| compound | space group | case | theory | remark | substitution energy E_sub [eV] |
|---|---|---|---|---|---|
| TaW3Si8 | Fmmm | As substituting for Si (next to 5 Si and 5 W), 1 in 16 | DFT (PBEsol) | doubtful: it includes the strain energy of another functional's geometry | 0.88 |